First-principles data

crystal & space group & case & method & result & observed \\
\hline
RbLaTa2O7 & P4/mmm & +2% biaxial strain in the (110) plane & DFT-r2SCAN & strain along the (110) plane normal -1.132 % & - \\
tetragonal NaLaRu$_{2}$O$_{6}$ & P4/mmm, #123 & - & DFT-r2SCAN & magnetic moment per atom 0.40 μB/atom & - \\
GeSc2Te4 & - & sheet & DFT-PBEsol & EA 4.56 eV & - \\
cubic TiMo & Pm$\bar{3}$m, #221 & - & EAM (force field) & VRH shear modulus G 85.55 GPa; VRH Young's modulus 221.2 GPa; ΔE relative to Cmmm 61.55 meV/atom; polycrystalline Poisson's ratio ν (Hill average) 0.293; longitudinal acoustic velocity (polycrystalline average) 6.327 km/s; polycrystalline shear wave velocity 3.425 km/s & - \\
rhombohedral NaTaN$_{2}$ & R$\bar{3}$m, #166 & +4.5% biaxial strain in the (0001) plane, other dimensions held & HSE06@PBE & calculated smallest direct gap 2.976 eV & - \\
tetragonal LaAuSb$_{2}$ & P4/nmm, #129 & - & DFT (LDA) & density of states within about 0.2 eV of the Fermi energy 0.290 states/eV per atom & - \\
monoclinic TiW$_{2}$NbO$_{8}$ & P2/m, #10 & - & DFT-PBEsol & density of states within about 0.4 eV of the Fermi energy 0.485 states/eV per atom & - \\
ferrite (elemental iron) & - & - & DFT-PBE & density of states within about 0.2 eV of the Fermi energy 0.969 states/eV per atom; mean carrier speed at the Fermi energy 3.975 10⁵ m/s; spin polarization near the Fermi level 46.42 %; VRH shear modulus G 85.07 GPa; VRH Young's modulus 222.1 GPa; elastic stiffness c11 279.4 GPa & shear modulus 81.6 GPa (293 K), Young's modulus 210 GPa (α, 293 K), C11 230 GPa (single crystal, 300 K) \\